Computed values

TaGe (space group P2$_1$3, No. 198), Sn-for-Ge substitution ($\mathrm{Sn_{Ge}}$), 1-in-16 replacement by rMS-RPBEl (remark: doubtful: it includes the strain energy of another functional's geometry) -> substitution energy 0.9 eV
(11$\bar{2}$0)-oriented TaVN surface (space group P3m1, No. 156), 4.5 Å thick film by HSE06 -> work function 3.6 eV
(110)-oriented Nb$_5$Ru surface (space group P4/mmm, No. 123), 9.1 Å thick film by vdW-DF2 (remark: doubtful: it includes the strain energy of another functional's geometry) -> surface energy γ 1.9 J m⁻²
Co$_2$Al$_3$ (space group R$\bar{3}$m, No. 166) by r2SCAN+rVV10 (remark: doubtful: it includes the strain energy of another functional's geometry) -> E$_{form}$ -0.1 eV per atom
Ca$_2$NiAgC (space group P4/mmm, No. 123), neutral vacancy on the Ag sublattice ($\mathrm{V_{Ag}}$), calculated in a cell of 30 atoms by rev-vdW-DF2 -> DOS near E$_F$ (about ±0.4 eV) 0.419 states/eV per atom
(110)-oriented Co$_4$ZnGa$_3$ surface (space group P4/mmm, No. 123), 4.0 Å thick film by HISS (remark: doubtful) -> work function 4.5 eV
PtS$_2$ (space group Pbca, No. 61), 2D sheet, 1 ML by sX-LDA -> ionization potential 6.4 eV
(101)-oriented Y$_5$Zn surface (space group P4/mmm, No. 123), 10.2 Å thick film by r²SCAN -> DOS near E$_F$ (about ±0.2 eV) 1.434 states/eV per atom